Task: estimate the MACE-MPA-0 (machine-learned potential) result for an isolated sheet of ordered Mg0.5Zn0.5Sn3O4 (remark: doubtful: the cell and its end members may not have kept one structure).
Answer: mixing enthalpy ΔH_mix with respect to MgSn3O4 and ZnSn3O4 in the same 2D structure 0.075 meV per atom